Relaxed structures from a DFT study of interstitial Ag in ScAl7N8 (Cm)

They can include metastable forms and reference structures, such as a clean host or a free molecule. Learned potentials proposed many of the starting structures, and made any amorphous part.

A periodic cell (AgAl56N64Sc8, charge +1), relaxed in r2SCAN:
129
Lattice="-10.0372 -6.3218 -0.0035 10.0372 -6.3218 0.0035 0.0141 -6.3218 10.9645" pbc="T T T"
Al -0.002 -9.482 0.022
N 1.977 -9.482 0.01
N -7.952 -6.32 0.001
Sc -0.007 -6.275 0.02
N 2.084 -6.322 0.005
Sc -0.006 -0.047 0.02
Al 2.535 -11.065 0.944
Al -2.503 -11.035 0.933
Al -2.504 -7.929 0.933
Al 2.535 -7.9 0.945
Al -7.283 -7.791 0.947
N -0.599 -10.994 0.969
N -0.599 -7.971 0.969
N 4.439 -7.826 0.985
Al 7.386 -7.805 1.025
N -5.455 -7.739 1.027
Al 2.753 -4.851 0.95
N 4.582 -4.904 1.03
N -5.597 -4.816 0.982
Al -2.651 -4.838 1.022
N -0.79 -4.673 1.042
Ag 0.921 -3.156 0.977
N -0.79 -1.647 1.042
Al 0.009 -11.04 2.736
N -8.122 -7.906 2.734
Al 0.008 -7.924 2.736
N 1.915 -4.737 2.738
Al -0.047 -14.206 2.808
Al -4.951 -11.091 2.78
N -3.058 -11.078 2.772
Al 4.976 -11.083 2.779
N 1.92 -11.048 2.753
Al -4.951 -7.873 2.78
N -3.058 -7.886 2.773
N 1.92 -7.916 2.753
Al 4.976 -7.881 2.779
N 6.877 -7.877 2.813
N -3.16 -4.765 2.809
Al -0.047 -4.757 2.806
N -0.63 -9.482 3.54
Al -2.507 -9.482 3.645
N -5.687 -6.332 3.554
N 4.35 -6.311 3.557
N -0.675 -3.16 3.565
Al -2.463 -12.631 3.681
N -0.55 -12.625 3.682
Al 2.475 -12.636 3.654
Al -7.461 -9.482 3.66
N -5.547 -9.482 3.651
Al 2.54 -9.482 3.668
N 4.451 -9.482 3.676
Al 7.47 -9.482 3.668
Al -2.462 -6.333 3.682
N -0.549 -6.338 3.682
Al 2.475 -6.328 3.654
N -2.976 -12.65 5.481
Al 0.015 -12.634 5.528
N 1.954 -12.636 5.503
Sc 4.987 -12.644 5.481
N -8.004 -9.482 5.466
Al -5.01 -9.482 5.503
N -3.049 -9.482 5.497
Sc -0.03 -9.482 5.481
N 2.036 -9.482 5.488
Al 5.022 -9.482 5.52
N 6.981 -9.482 5.514
Sc 10.007 -9.482 5.506
N -2.975 -6.314 5.482
Al 0.015 -6.33 5.529
N 1.954 -6.328 5.503
Sc 4.987 -6.321 5.481
Al -2.475 -14.208 6.426
Al 2.517 -14.237 6.418
Al -2.489 -11.09 6.402
Al 7.562 -11.078 6.43
Al -7.52 -11.049 6.415
N -5.644 -10.967 6.448
Al 2.531 -11.045 6.43
N -5.644 -7.998 6.447
Al -2.489 -7.874 6.402
Al 2.531 -7.919 6.429
N -0.593 -14.123 6.481
N -0.609 -11.153 6.478
N 4.412 -10.978 6.461
N 4.412 -7.986 6.461
N -0.609 -7.811 6.478
N -0.593 -4.841 6.48
Al -4.954 -14.231 8.197
N -3.059 -14.225 8.228
Al 0.015 -14.2 8.244
N 1.927 -14.199 8.238
Al 4.985 -14.218 8.202
N -8.111 -11.087 8.234
Al -5.052 -11.068 8.199
N -3.151 -11.092 8.19
Al 0.008 -11.07 8.233
N 1.917 -11.051 8.25
Al 5.083 -11.056 8.2
N 6.978 -11.062 8.232
N -3.151 -7.874 8.19
Al 0.008 -7.894 8.233
N 1.918 -7.914 8.25
Al 0.015 -4.765 8.244
Al -2.621 -9.483 8.934
N 4.502 -9.482 8.939
N -5.654 -9.482 9.007
Al -2.46 -15.804 9.14
N -0.532 -15.804 9.142
Al 2.483 -15.804 9.112
Al -7.471 -12.659 9.13
N -5.56 -12.655 9.13
Al -2.514 -12.645 9.112
N -0.629 -12.626 9.055
Al 2.566 -12.627 9.134
N 4.477 -12.631 9.133
Al 7.523 -12.642 9.116
N -0.704 -9.482 9.059
Al 2.632 -9.482 9.073
N -0.629 -6.338 9.055
Sc 4.995 -15.804 10.938
N -2.919 -9.482 10.923
Al -1.044 -9.483 10.871
N 2.703 -9.484 10.934
N -2.968 -15.804 10.957
N -3.053 -12.655 10.952
Al 5.068 -12.662 10.962
Al -4.969 -12.625 10.959
N 6.984 -12.632 10.956
Sc 4.934 -9.483 10.95

A periodic cell (AgAl56N64Sc8, charge +3), relaxed in r2SCAN:
129
Lattice="-10.0372 -6.3218 -0.0035 10.0372 -6.3218 0.0035 0.0141 -6.3218 10.9645" pbc="T T T"
N -2.93 -9.466 0.001
Al 0.047 -9.46 0.026
N 2.025 -9.467 0.023
Sc -9.992 -6.324 0.012
N -7.909 -6.308 0.002
N -2.96 -6.287 0.009
Sc 0.022 -6.276 0.004
N 2.103 -6.321 0.02
Sc 5.031 -3.18 0.007
N 2.442 -3.135 0.083
Al 2.571 -11.056 0.945
Al -2.454 -11.017 0.935
Al -7.158 -7.755 0.879
Al 7.289 -7.786 0.91
N -0.562 -10.971 0.974
N -0.556 -7.956 0.984
Al -2.459 -7.913 0.95
Al 2.59 -7.893 0.958
N -5.344 -7.751 0.962
N 4.542 -7.822 1.006
N 4.516 -4.866 1.037
N -5.564 -4.822 0.977
Al -2.557 -4.782 1.02
Al 2.682 -4.823 0.984
N -0.605 -4.561 1.033
N -0.873 -1.566 0.968
Ag 0.881 -2.842 1.6
Al 0.026 -11.03 2.743
N -7.766 -7.969 2.669
Al 0.058 -7.938 2.746
Al -4.945 -11.081 2.774
N 1.941 -11.052 2.755
N -3.063 -11.031 2.755
Al -4.934 -7.889 2.764
N -3.042 -7.878 2.774
N 1.977 -7.924 2.763
Al 5.05 -7.886 2.802
N 7.058 -7.859 2.827
Al 9.128 -7.827 2.816
Al -5.039 -4.781 2.756
N -3.128 -4.797 2.79
Al 0.003 -4.832 2.845
N 1.952 -4.762 2.793
N -0.606 -9.479 3.549
N -5.683 -6.35 3.538
N -0.708 -3.196 3.529
N 4.427 -6.324 3.571
N -0.614 -12.582 3.706
Al 2.466 -12.632 3.651
Al 7.397 -9.578 3.726
Al -7.34 -9.533 3.714
N -5.467 -9.497 3.683
Al -2.485 -9.451 3.654
Al 2.577 -9.49 3.682
N 4.523 -9.49 3.685
Al -2.439 -6.357 3.698
N -0.527 -6.365 3.7
Al 2.534 -6.358 3.682
Al -2.542 -12.481 3.774
Sc 0.009 -15.776 5.476
N -3.004 -12.627 5.542
Al 0.02 -12.633 5.535
N 1.957 -12.642 5.489
Sc 5.005 -12.634 5.481
N -7.969 -9.471 5.473
Al -4.95 -9.471 5.532
N -3.005 -9.466 5.512
Sc -0.013 -9.469 5.496
N 2.064 -9.48 5.497
N 6.98 -9.481 5.543
N -2.957 -6.296 5.492
Al 0.057 -6.316 5.547
N 2.008 -6.324 5.522
Sc 4.963 -6.318 5.538
Al 5.022 -9.487 5.559
Al 2.549 -14.224 6.424
Al -2.468 -11.065 6.435
Al -7.493 -11.033 6.439
Al 2.533 -11.047 6.443
Al -2.459 -7.853 6.418
Al -2.48 -14.202 6.456
N -0.597 -14.127 6.473
N -0.592 -11.15 6.481
Al 7.585 -11.07 6.455
N 4.413 -10.981 6.489
N -5.618 -10.939 6.47
N -5.61 -7.981 6.454
N 4.421 -8.005 6.511
Al 2.541 -7.925 6.463
N -0.58 -7.786 6.489
N -0.562 -4.806 6.471
Al -4.963 -14.228 8.249
Al 0.04 -14.195 8.235
N 1.946 -14.197 8.234
Al 5.012 -14.201 8.214
Al -9.996 -11.06 8.242
N -8.088 -11.067 8.245
N -3.115 -11.066 8.215
Al 0.023 -11.065 8.231
Al -5.015 -11.043 8.213
Al 5.06 -11.044 8.232
N 6.967 -11.022 8.245
N -3.122 -7.858 8.209
Al 0.024 -7.853 8.24
N -3.062 -14.223 8.261
N 1.92 -11.05 8.264
N 1.926 -7.884 8.277
N -0.598 -12.625 9.047
N -5.629 -9.463 9.015
Al -2.568 -9.463 8.954
N 4.414 -9.478 9.028
Al -2.413 -15.788 9.15
Al 2.513 -15.789 9.119
Al -7.436 -12.626 9.132
N -5.518 -12.629 9.142
Al -2.475 -12.63 9.111
Al 2.574 -12.63 9.135
N 4.478 -12.622 9.143
Al 7.531 -12.605 9.116
N -0.639 -9.457 9.072
Al 2.533 -9.47 9.12
N -0.62 -6.3 9.064
N -0.497 -15.785 9.15
Al -4.879 -12.597 10.947
N 6.948 -12.564 10.942
Sc -5.017 -9.495 10.926
N -2.865 -9.484 10.925
Al -0.924 -9.423 10.871
Al 5.038 -12.619 10.962

A periodic cell (AgAl56N64Sc8, charge -1), relaxed in r2SCAN:
129
Lattice="-10.0372 -6.3218 -0.0035 10.0372 -6.3218 0.0035 0.0141 -6.3218 10.9645" pbc="T T T"
Sc -5.052 -9.486 0.047
Al 0.041 -9.482 0.021
N 1.994 -9.485 0.04
N -7.967 -6.317 0
Al -4.967 -6.287 0.007
N 2.081 -6.319 0.023
Al 5.101 -6.346 0.041
Al 0.059 -3.166 0.024
N 2.021 -3.162 0.026
Al -2.44 -11.068 0.895
Al 2.583 -11.079 0.942
N -0.561 -10.987 0.944
N -0.567 -7.979 0.946
Al -7.462 -7.873 0.946
Al -2.45 -7.905 0.902
Al 2.589 -7.881 0.945
Al 7.589 -7.931 0.938
N -5.593 -7.736 0.922
N 4.457 -4.907 0.938
Al -2.456 -4.724 0.933
N 4.473 -7.826 1.002
N -5.575 -4.815 0.987
Al 2.589 -4.768 0.96
N -0.576 -4.645 0.98
N -0.57 -1.69 0.981
N -3.021 -11.098 2.694
Al 0.121 -11.077 2.684
N 2.002 -11.068 2.736
N -8.12 -7.895 2.749
Al -4.98 -7.86 2.676
N -3.019 -7.906 2.711
Al 0.117 -7.889 2.69
N 2.008 -7.89 2.744
N -3.065 -4.755 2.742
Al 5.091 -4.787 2.668
Al 0.027 -4.737 2.736
Al 0.028 -1.596 2.736
Al 5.062 -7.89 2.771
N 6.975 -7.896 2.751
Al -4.981 -4.759 2.766
N 1.916 -4.741 2.761
N -5.652 -9.519 3.167
N -0.405 -9.484 3.401
Al -2.242 -9.538 3.478
N -0.61 -3.165 3.545
Al -2.429 -12.639 3.633
N -0.525 -12.636 3.625
Al 2.535 -12.643 3.641
Al -7.431 -9.475 3.556
Al 7.538 -9.489 3.64
N -5.627 -6.32 3.552
Al -2.425 -6.333 3.641
N -0.508 -6.334 3.635
Al 2.54 -6.309 3.641
N 4.433 -6.308 3.565
Al 2.58 -9.482 3.664
N 4.513 -9.479 3.667
Ag -4.234 -9.048 4.881
N 1.9 -12.564 5.443
N -2.261 -9.598 5.374
N -2.913 -12.641 5.474
Al 0.009 -12.616 5.461
Sc -5.005 -12.542 5.506
Sc -9.981 -9.485 5.452
Sc -0.093 -9.494 5.46
N 2.077 -9.477 5.476
Al 5.061 -9.489 5.513
N 7.035 -9.471 5.492
Sc -5.009 -6.498 5.521
N -2.877 -6.298 5.465
Al 0.013 -6.333 5.487
N 1.956 -6.346 5.476
N -7.851 -9.43 5.551
Al -6.015 -9.253 6.165
Al -2.448 -14.212 6.406
Al -2.32 -11.112 6.422
Al 7.587 -11.073 6.409
Al 2.582 -11.03 6.41
N 4.468 -7.954 6.444
Al -2.419 -7.93 6.373
Al 2.564 -7.934 6.408
N -0.517 -14.146 6.463
Al -7.644 -11.181 6.505
N -0.467 -11.221 6.533
N 4.475 -10.987 6.451
N -0.515 -7.769 6.496
N -0.535 -4.805 6.458
Al 2.182 -13.986 6.605
N -5.804 -11.026 6.618
N 3.946 -13.914 6.911
Al -4.974 -14.231 8.215
N -3.054 -14.229 8.22
N 6.978 -11.056 8.223
N -3.081 -11.03 8.193
Al 5.061 -11.046 8.218
N -3.08 -7.92 8.211
Al 0.079 -7.88 8.222
N 1.989 -7.885 8.246
Al -0.091 -14.206 8.302
Al 5.049 -14.166 8.331
N -8.164 -11.084 8.306
Al 0.1 -11.093 8.255
N 2.003 -11.086 8.259
Al 10.019 -11.079 8.259
Al -4.982 -11.037 8.262
N 1.756 -14.193 8.421
N -0.672 -12.609 9.044
N -5.665 -9.463 9.027
N 4.445 -9.469 9.036
N -0.626 -6.338 9.02
Al -2.477 -15.816 9.142
Al 7.539 -12.658 9.101
N -5.514 -12.631 9.146
Al -2.527 -12.616 9.113
Al -2.407 -9.475 9.109
N -0.482 -9.48 9.139
Al 2.563 -9.482 9.13
N -0.581 -15.823 9.162
Al 2.468 -15.791 9.155
Al -7.434 -12.646 9.157
Al 2.633 -12.648 9.17
N 4.55 -12.594 9.234
Sc 0.036 -12.632 10.942
N -2.923 -9.486 10.935
Sc 0.016 -6.343 10.941
N -2.958 -15.809 10.962
N 7.057 -12.668 10.964
N -3.018 -12.626 10.962
Sc -4.994 -9.482 10.958

A periodic cell (AgAl56N64Sc8, atomic moments summing to 0.7 μB), relaxed in r2SCAN:
129
Lattice="-10.0372 -6.3218 -0.0035 10.0372 -6.3218 0.0035 0.0141 -6.3218 10.9645" pbc="T T T"
Al 0.023 -9.482 0.031
N 1.986 -9.483 0.031
Sc 5.007 -9.489 0.019
N -7.969 -6.326 0.008
Al -4.986 -6.327 0.035
N -3.048 -6.323 0.019
Sc 0.003 -6.33 0.001
N 2.075 -6.324 0.018
Al 5.057 -6.324 0.041
N 6.999 -6.319 0.02
N -2.962 -3.159 0.004
Al 0.032 -3.159 0.035
N 1.987 -3.161 0.037
Sc 5.017 -3.165 0.011
Al 2.547 -11.088 0.944
Al -2.482 -11.046 0.938
Al -7.462 -7.888 0.944
Al -2.484 -7.917 0.94
Al 2.556 -7.882 0.947
Al 7.571 -7.907 0.931
Al -2.457 -4.732 0.923
N -0.604 -10.967 0.98
N -0.606 -7.998 0.981
N -5.585 -7.815 0.992
N 4.437 -7.802 0.993
N -5.611 -4.848 0.993
Al 2.573 -4.76 0.951
N 4.452 -4.839 1.002
N -0.575 -4.658 0.971
N -0.584 -1.662 0.976
Al -0.012 -11.06 2.734
N 1.884 -11.081 2.737
Al -9.931 -7.89 2.705
N -8.054 -7.905 2.738
Al -0.011 -7.902 2.734
N 1.881 -7.88 2.734
N 6.972 -7.892 2.749
Al 0.102 -4.75 2.712
N -3.036 -4.729 2.734
Al -4.987 -11.086 2.765
N -3.073 -11.081 2.759
Al -4.994 -7.895 2.762
N -3.078 -7.888 2.758
Al 5.041 -7.887 2.75
Al -5.022 -4.776 2.757
N 1.99 -4.747 2.751
N -0.418 -3.156 3.445
N -0.623 -9.482 3.544
Al 2.433 -9.477 3.527
Al 7.797 -9.415 3.522
Al 2.508 -12.652 3.641
Al -2.519 -9.483 3.644
N 4.292 -9.434 3.555
N -5.662 -6.348 3.551
Al 2.524 -6.325 3.644
N 4.41 -6.333 3.574
Al -2.44 -12.65 3.662
N -0.529 -12.655 3.655
Al -7.469 -9.484 3.668
N -5.537 -9.493 3.667
Al -2.431 -6.32 3.66
N -0.519 -6.31 3.653
Ag 6.013 -10.213 4.937
N -2.917 -12.652 5.497
N 1.946 -12.681 5.474
Al 0.035 -12.643 5.495
Sc 5.001 -12.586 5.508
N -7.972 -9.487 5.483
Al -4.993 -9.49 5.516
N -3.015 -9.494 5.503
Sc -0.001 -9.482 5.475
N 2.118 -9.485 5.496
Sc 9.958 -9.467 5.499
N 7.791 -9.394 5.492
N -2.878 -6.353 5.498
Sc 5.032 -6.383 5.511
Al 0.034 -6.329 5.497
N 1.961 -6.301 5.479
Al 4.017 -9.508 5.633
Al 2.549 -14.262 6.428
Al -2.457 -11.075 6.432
Al -7.492 -11.034 6.423
Al -2.451 -7.908 6.436
Al -2.31 -14.158 6.467
N -0.447 -14.052 6.542
Al 2.329 -11.199 6.547
N -0.548 -11.142 6.48
Al 7.738 -11.11 6.479
N -5.591 -11.003 6.459
N -5.594 -8.001 6.474
N -0.545 -7.831 6.482
Al 2.397 -7.782 6.525
N -0.446 -4.893 6.525
N 4.144 -11.077 6.647
N 4.259 -7.953 6.552
N -3.086 -14.243 8.215
Al -4.984 -11.056 8.225
N -3.07 -11.056 8.24
N 6.956 -11.045 8.227
Al -4.983 -7.92 8.229
N -3.07 -7.917 8.242
Al 5.04 -7.938 8.24
Al 0.089 -14.192 8.274
N 1.988 -14.206 8.273
Al -9.948 -11.089 8.264
N -8.05 -11.082 8.265
Al -0.039 -11.086 8.285
N 1.841 -11.093 8.344
Al 5.032 -11.048 8.256
Al -0.014 -7.882 8.272
N 1.881 -7.878 8.313
N -5.614 -9.491 9.037
N -0.642 -6.309 9.046
Al -2.425 -15.803 9.125
N -0.501 -15.804 9.147
Al 2.544 -15.806 9.142
Al -2.528 -12.658 9.134
N -0.655 -12.66 9.06
Al 7.516 -12.637 9.13
Al -2.456 -9.482 9.148
N 4.378 -9.485 9.052
N -5.523 -12.654 9.155
Al -7.434 -12.642 9.167
Al 2.603 -12.646 9.176
N 4.516 -12.649 9.176
N -0.551 -9.478 9.166
Al 2.491 -9.489 9.151
N -2.942 -15.803 10.949
Sc 0.01 -18.959 10.961

A periodic cell (AgAl56N64Sc8, charge +2, atomic moments summing to 0.8 μB), relaxed in r2SCAN:
129
Lattice="-10.0372 -6.3218 -0.0035 10.0372 -6.3218 0.0035 0.0141 -6.3218 10.9645" pbc="T T T"
Al 0.037 -9.476 0.025
N 2.019 -9.47 0.022
Sc -9.992 -6.358 0.024
N -7.908 -6.305 -0.002
Sc 0.014 -6.296 0.013
N 2.103 -6.321 0.017
N 2.541 -3.141 0.032
Al 2.568 -11.059 0.946
Al -2.468 -11.026 0.928
Al -2.485 -7.934 0.939
Al -7.157 -7.761 0.879
Al 7.295 -7.817 0.92
N -0.567 -10.993 0.972
N -0.575 -7.98 0.981
Al 2.588 -7.89 0.953
N 4.539 -7.834 1.002
N -5.346 -7.749 0.981
N 4.531 -4.892 1.04
N -5.57 -4.828 0.978
Al -2.575 -4.83 1.019
Al 2.691 -4.8 0.956
N -0.687 -4.644 1.034
N -0.872 -1.608 0.983
Ag 0.922 -2.78 1.43
Al 0.027 -11.042 2.741
N -7.726 -7.914 2.712
Al 0.046 -7.933 2.741
Al -4.944 -11.084 2.768
N -3.058 -11.042 2.758
N 1.943 -11.046 2.757
Al -4.937 -7.882 2.772
N -3.041 -7.884 2.777
N 1.968 -7.916 2.756
Al 5.047 -7.886 2.799
N 7.05 -7.871 2.83
Al 9.168 -7.878 2.829
Al -5.04 -4.778 2.76
N -3.144 -4.805 2.794
Al -0.011 -4.789 2.807
N 1.938 -4.729 2.765
N -0.603 -9.486 3.548
N -5.66 -6.335 3.56
N 4.414 -6.323 3.564
N -0.745 -3.22 3.571
N -0.601 -12.605 3.699
Al 2.494 -12.612 3.67
Al 7.397 -9.592 3.738
Al -7.361 -9.514 3.7
N -5.473 -9.498 3.679
Al -2.483 -9.458 3.65
Al 2.575 -9.479 3.676
N 4.514 -9.485 3.681
Al -2.431 -6.356 3.691
N -0.518 -6.352 3.688
Al 2.519 -6.335 3.661
Al -2.528 -12.503 3.759
Sc 0.006 -15.791 5.48
N -2.996 -12.634 5.531
Al 0.025 -12.641 5.533
N 1.959 -12.636 5.5
Sc 5.026 -12.638 5.49
N -7.969 -9.473 5.47
Al -4.957 -9.474 5.526
N -3.006 -9.473 5.509
Sc -0.006 -9.476 5.493
N 2.068 -9.48 5.492
N -2.939 -6.306 5.492
Al 0.053 -6.319 5.536
N 2.003 -6.319 5.51
Sc 4.968 -6.315 5.521
Al 5.018 -9.488 5.557
N 6.965 -9.491 5.552
Al -2.476 -14.211 6.448
Al 2.548 -14.226 6.423
Al -2.465 -11.074 6.43
Al -7.494 -11.035 6.432
Al 2.539 -11.047 6.445
Al -2.45 -7.864 6.418
N -0.594 -14.133 6.472
N -0.588 -11.155 6.48
Al 7.593 -11.077 6.454
N 4.417 -10.988 6.478
N -5.619 -10.944 6.467
N -5.611 -7.987 6.454
N 4.421 -7.994 6.49
Al 2.543 -7.919 6.452
N -0.571 -7.796 6.489
N -0.558 -4.819 6.479
Al -4.947 -14.237 8.226
N -3.05 -14.227 8.248
Al 0.035 -14.201 8.237
N 1.945 -14.201 8.235
Al 5.014 -14.21 8.213
Al -9.996 -11.074 8.247
N -8.088 -11.072 8.242
Al -5.017 -11.053 8.209
N -3.117 -11.075 8.209
Al 0.032 -11.07 8.236
Al 5.082 -11.048 8.218
N 6.985 -11.048 8.243
N -3.118 -7.871 8.207
Al 0.034 -7.875 8.246
N 1.93 -11.05 8.262
N 1.937 -7.894 8.268
N -0.599 -12.629 9.045
N -5.631 -9.471 9.012
Al -2.567 -9.476 8.96
N 4.469 -9.482 8.977
N -0.503 -15.796 9.149
Al 2.511 -15.794 9.118
Al -7.437 -12.637 9.127
N -5.523 -12.64 9.132
Al -2.478 -12.641 9.11
Al 2.578 -12.629 9.136
N 4.486 -12.628 9.138
Al 7.542 -12.625 9.12
N -0.646 -9.473 9.079
Al 2.592 -9.475 9.117
N -0.607 -6.32 9.072
Al -2.429 -15.8 9.153
Al -4.893 -12.612 10.942
N 6.962 -12.594 10.945
Sc -5.02 -9.505 10.927
N -2.877 -9.506 10.923
Al -0.929 -9.491 10.89
N -2.944 -15.807 10.96
N -2.982 -12.639 10.955
Al 5.049 -12.631 10.962
Sc 4.973 -9.509 10.955

A periodic cell (AgAl56N64Sc8, charge +4, atomic moments summing to 0.8 μB), relaxed in r2SCAN:
129
Lattice="-10.0372 -6.3218 -0.0035 10.0372 -6.3218 0.0035 0.0141 -6.3218 10.9645" pbc="T T T"
N -2.911 -9.498 0.001
Al 0.053 -9.506 0.024
N 2.029 -9.501 0.021
N 7.069 -6.351 0.018
N -7.929 -6.318 0.009
Sc 0.047 -6.32 0.014
N 2.433 -3.185 0.037
Sc 0.03 -0.042 0.009
Al -2.436 -7.95 0.942
Al 2.569 -7.914 0.941
Al -7.348 -7.815 0.943
Al 2.86 -4.89 0.858
Al -2.735 -4.83 0.923
Al -2.447 -11.053 0.951
Al 2.596 -11.071 0.952
N -0.551 -11.009 0.984
N -0.551 -7.992 0.975
Al 7.465 -7.855 1.033
N -5.516 -7.791 1.013
N 4.47 -7.818 0.976
N 4.673 -4.875 0.959
N -5.483 -4.823 1
N -0.785 -4.702 1.001
N -0.613 -1.751 1.052
Ag 0.878 -3.448 1.665
Al 0.055 -11.026 2.747
N -8.117 -7.947 2.75
Al 0.03 -7.938 2.745
N 2.277 -4.695 2.671
Al -4.931 -11.07 2.754
N -3.046 -11.086 2.769
N 1.975 -11.059 2.755
Al -4.944 -7.894 2.764
N -3.064 -7.939 2.753
N 1.944 -7.925 2.753
Al 4.986 -7.866 2.754
N 6.896 -7.838 2.803
Al -4.991 -4.765 2.797
N -2.967 -4.785 2.827
Al -0.051 -14.129 2.871
Al -0.921 -4.798 2.858
N -0.608 -9.485 3.547
N 4.336 -6.28 3.524
N -5.627 -6.338 3.55
N -0.743 -3.108 3.572
Al -2.449 -12.6 3.705
N -0.535 -12.587 3.71
Al 2.523 -12.619 3.673
Al -7.33 -9.453 3.739
N -5.468 -9.476 3.679
Al -2.484 -9.516 3.656
Al 2.576 -9.489 3.682
N 4.523 -9.482 3.683
Al 7.376 -9.375 3.75
N -0.605 -6.381 3.709
Al 2.447 -6.356 3.664
Al -2.537 -6.495 3.777
N -2.971 -12.666 5.495
N 2.002 -12.66 5.506
Sc 4.959 -12.654 5.527
N -7.973 -9.502 5.476
Al -4.944 -9.497 5.536
N -3.006 -9.5 5.511
Sc -0.017 -9.496 5.496
N 2.062 -9.491 5.492
N -3.009 -6.339 5.54
Al 0.016 -6.333 5.545
N 1.954 -6.326 5.493
Sc 4.993 -6.329 5.476
Sc 0 -3.184 5.501
Al 0.049 -12.648 5.554
Al 5.015 -9.482 5.566
N 6.964 -9.483 5.56
Al 2.546 -14.262 6.442
Al -7.491 -11.067 6.427
Al -2.462 -11.112 6.42
Al 2.537 -11.05 6.449
Al -2.471 -7.899 6.438
Al 2.53 -7.921 6.438
Al -2.463 -14.214 6.458
N -0.573 -14.151 6.481
N -0.583 -11.177 6.49
Al 7.551 -11.086 6.464
N -5.611 -10.987 6.456
N 4.415 -10.971 6.506
N -5.617 -8.029 6.468
N 4.41 -7.981 6.487
N -0.595 -7.817 6.484
N -0.603 -4.841 6.481
Al -4.973 -14.239 8.225
Al 0.044 -14.226 8.248
N 1.95 -14.225 8.244
N -8.091 -11.092 8.232
Al -5.018 -11.085 8.212
N -3.116 -11.106 8.214
Al 0.026 -11.112 8.238
Al 5.073 -11.069 8.245
Al -5.013 -7.924 8.212
N -3.115 -7.9 8.22
Al 0.024 -7.895 8.23
Al 0.04 -4.773 8.241
N -3.07 -14.262 8.252
N 1.927 -11.088 8.262
N 6.973 -11.065 8.27
N 1.921 -7.911 8.256
N -5.627 -9.504 9.013
Al -2.56 -9.501 8.952
N 4.415 -9.491 9.018
Al -2.403 -15.822 9.144
Al 2.515 -15.823 9.117
Al -7.455 -12.656 9.123
N -5.547 -12.664 9.143
Al -2.496 -12.679 9.111
N -0.613 -12.663 9.069
Al 2.599 -12.665 9.123
N 4.515 -12.66 9.144
Al 7.561 -12.657 9.117
N -0.629 -9.505 9.073
Al 2.539 -9.497 9.077
N -0.599 -6.342 9.056
N -0.491 -15.823 9.151
Sc -4.955 -15.788 10.944
Al 5.148 -12.686 10.946
Sc -5.014 -9.469 10.921
N -2.848 -9.482 10.934
Al -0.91 -9.51 10.865
Al -4.98 -12.661 10.955
N -3.046 -12.704 10.958
N 2.135 -12.662 10.961
